First-principles data

| Formula | Symmetry | Case | Functional | Remark | Specific surface energy [J/m2] |
|---|---|---|---|---|---|
| Ni3Zn10O16 | C2/m, monoclinic | (10-1) slab, NM calculation | r2SCAN+U | may be polar | 1.21 |